Q: What does r²SCAN+rVV10 give for monolayer ZrSe2 on a Co (10-10) electrode?
A: The unrelaxed work of separation is 1.393 J/m², the spacing is 1.881 Å, the work function of the contact is 4.795 eV and the change of vacuum level on adding the sheet is 0.164 eV.

Q: What does r²SCAN+rVV10 with HSE06 band edges give for tetragonal Sr3Ti2O7 (001) with a cubic CsAu (100) overlayer?
A: The valence offset (film less substrate) is 0.77 eV and the conduction offset (film less substrate) is -1.61 eV.